First-principles data

Formula; Symmetry; Theory; Remark; Enthalpy of formation [eV per atom]
InI3O9; P63; MS2; doubtful: it includes the strain energy of another functional's geometry; -0.73
GaCu3; P6_3/mmc; PET-OMAD-S (machine-learned potential); -; -0.13